[a model fitted to full electron-phonon transport (PBEsol, on bands fitted to HSE06's, with spin-orbit coupling)] palladium tin sulfide (PdSnS) (P213): optimized power factor S²σ for electron doping (directional mean, model calibrated on full matrix elements) = 28 μW/(cm K²)
[a model fitted to full electron-phonon transport (PBEsol, on bands fitted to HSE06's)] potassium palladium oxide (K2PdO2) (Immm): optimized power factor S²σ for electron doping (directional mean, model calibrated on full matrix elements) = 3.6 μW/(cm K²)
[a model fitted to full electron-phonon transport (PBEsol, on bands fitted to HSE06's)] barium samarium platinum oxide (BaSm2PtO5) (P4/mbm): optimized power factor S²σ for electron doping (directional mean, model calibrated on full matrix elements) = 4.0 μW/(cm K²)
[a model fitted to full electron-phonon transport (PBEsol, on bands fitted to HSE06's, with spin-orbit coupling)] chalcopyrite As2SiZn (I-42d): optimized power factor S²σ for electron doping (directional mean, model calibrated on full matrix elements) = 32 μW/(cm K²)